Computed values

## monoclinic Ba3NF3 [P2_1/m, #11], (001) slab, terminated by F over Ba
r2SCAN results
bulk CBM minus lowest unoccupied surface-state energy: 0.56 eV
isotropic part of the surface stress tensor (positive for tension): 1.2 N/m

## Pd1−xCux (x = 0.508) [Fm-3m, #225], random solid solution
r2SCAN results
mixing enthalpy: -79.6 meV atom⁻¹
Ω (regular solution model): -0.318 eV per shared site
net magnetic spin moment μ_spin: 0.00 μB/atom
density: 10.57 g/cm³
volume in excess of the Vegard's law prediction: 1.5 %

## ScRh3B [Pm-3m], (110) surface, ending in 2 Rh over ScRhB
r2SCAN results
E_vac − E_F: 4.21 eV

## TlI-type SnS, self-trapped hole polaron
r2SCAN+rVV10 results
remark: By its imaginary polar vibration the perfect crystal would distort at 0 K, and these numbers are for the undistorted form; no self-trapped carrier was found
stabilisation energy of the self-trapped state: 0.00 eV

## monoclinic NaSbF4 [P2_1/c, #14]
r2SCAN+rVV10 results
exfoliation energy: 26.7 meV Å⁻²
energy of exfoliation: 50 meV atom⁻¹
exfoliation energy without layer relaxation: 32.4 meV Å⁻²

## orthorhombic Nb4Cr2Si5 [Ibam, #72], neutral V_Si, Wyckoff position 8j (0.08, 0.57, 0), Si-rich limit
r2SCAN results
E_form: 2.01 eV

## (GaxAl1−x)2Se3 (x = 0.75) [Cc, #9], random solid solution
r2SCAN results
atomic volume: 25.2 A^3/atom

## tetragonal CdZnGe2As4 [I-4, #82], (110) slab, terminated by CdGeAs2 over As and, on the other side, terminated by As over ZnGe
r2SCAN results
mean E_surf: 0.63 J/m2
average of the principal surface stresses (mean of both faces, tension positive): 0.8 N/m

## bixbyite In2O3, interstitial Na (Na_i) diffusion, q=+1
HSE06 results
remark: this method missed its lab check
E_m (3D): 1.14 eV

## orthorhombic Li4GeO4 [Cmcm, #63], Sb_Ge
r2SCAN with HSE06 band edges results
number of unpaired electrons in the +1 charge state: 0.00
number of unpaired electrons in the 0 charge state: 1
number of unpaired electrons in the -1 charge state: 0.00

## sulvanite Cu3NbS4, Mg_Cu
r2SCAN with HSE06 band edges results
remark: further charges may be stable
number of unpaired electrons in the +1 charge state: 0.00
number of unpaired electrons in the 0 charge state: 1

## MnxFe1−xSn2 (x = 0.5) [I4/mcm, #140], random solid solution
r2SCAN results
atomic volume: 20.2 A^3/atom

## hexagonal La3MnAlS7 [P6_3, #173], (10-10) slab, terminated by half a plane of Mn over S, from the bulk band edges
HSE06 results
E_vac − E_CBM: 2.38 eV

## orthorhombic Sr4RhTaO8 [Cmmm, #65], (021) slab, terminated by half a plane of Rh over O, from the bulk band edges
HSE06 results
IP: 4.21 eV

## monoclinic Ga2O3, (Mg_Ga + V_O) complex
r2SCAN results
(+/−) thermodynamic transition level above the valence band edge: 2.07 eV

## BaMoxW1−xO4 (x = 0.75) [I4_1/a, #88], random solid solution
r2SCAN results
average first-neighbour Mo–O interatomic distance: 1.77 Å
average first-neighbour W–O interatomic distance: 1.78 Å

## monoclinic La2ScCrS6 [P2_1/c, #14], (010) slab, terminated by S over S and La, from the bulk band edges
HSE06 results
E_vac − E_CBM: 4.51 eV

## tetragonal Cu2MgSnTe4 [I-4, #82], (103) slab, terminated by Sn over Te, from the bulk band edges
r2SCAN+rVV10 results
E_vac − E_CBM: 4.76 eV

## rhombohedral Sn5Te6 [R-3m, #166], (10-11) slab, terminated by Te over Sn, Te, Te, Sn, Te and Sn
r2SCAN+rVV10 results
E_vac − E_F: 4.86 eV

## monoclinic Sr2Ag3Au [Cm, #8], (20-1) slab, terminated by SrAg over Ag
r2SCAN results
E_vac − E_F: 2.69 eV

## wurtzite AlN [P63mc], B on Al's site next to interstitial N
r2SCAN results
remark: the host may rearrange around B_Al–N_i(-3); B_Al–N_i(-3) may not be converged
metastable (2−/3−) thermodynamic transition level above the valence band edge: 3.76 eV

## monoclinic SrCa4P8 [C2/m, #12], C_P, atomic position 4i: 0.45, 0, 0.34
r2SCAN with HSE06 band edges results
ZPL position for electron capture by a center of charge 0: 1.16 eV
d_FC (electron capture, initial charge state 0): 0.40 eV
average phonon energy for electron capture in charge state 0: 32 meV
Huang–Rhys factor (lower bound) for electron capture in the 0 charge state: 12.4
classical ΔE_b for nonradiative electron capture at charge 0: 0.36 eV
E_em (radiative e⁻ capture, initial charge 0): 0.76 eV

## monoclinic LaY7O12 [C2/c, #15], Mg_La, Δμ at the growth limit of lowest defect ΔH_f
r2SCAN with HSE06 band edges results
formation energy at the VBM for charge state +1: 1.74 eV
formation energy at the VBM for charge state 0: 2.24 eV
formation energy at the VBM for charge state -1: 3.33 eV

## rhombohedral KDyS2 [R-3m, #166], V_K
HSE06 results
remark: further charges may be stable; 4f levels left out
(+/−) thermodynamic transition level above the valence band edge: 0.45 eV
(+/−) thermodynamic transition level below the conduction band edge: 2.77 eV